Computed values

compound	case	theory	remark	nuclear quadrupole coupling constant C_Q of ¹⁷O [MHz]	asymmetry η_Q of the quadrupole coupling tensor
amorphous InGaZnO4 (cooled at 270 K/ps)	O atom (bonded to 4 Zn; 3.75 Å from the defect) at an O vacancy holding two H (charge 0; as two H on metals; the missing O was bonded to 1 In, 1 Ga and 2 Zn; nearest metals Ga at 1.9 Å, Zn at 2.1 Å, Zn at 3.1 Å, In at 3.3 Å and In at 3.4 Å)	r²SCAN	such values missed their lab check; a learned potential made the glass; includes a lasting rearrangement of the glass	-2.20	0.15